Calculated properties

compound  case  functional  remark  shortest lattice constant [Å]  middle lattice constant [Å]  longest lattice constant [Å]  volume per formula unit [Å³]  largest displacement from an ideal site [Å]
α-PbO2-type TiO2 with 4 P for Ti and 1 Ti vacancy in 12 formula units  lowest arrangement found, stress-free, space group P1  r2SCAN+rVV10  not checked against measurements; the α-PbO2-type cell is probably only metastable; the α-PbO2-type cell is partly reconstructed; the α-PbO2-type cell's phonons weren't tested  4.735  5.376  5.600  34.65  1.58
(La, W) co-doped anatase TiO2 (2 La_Ti + 1 W_Ti in 16 f.u.)  minimum-energy configuration among those examined, symmetry P1, at zero applied stress  r2SCAN+rVV10  not checked against measurements  3.767  3.849  10.338  37.47  0.91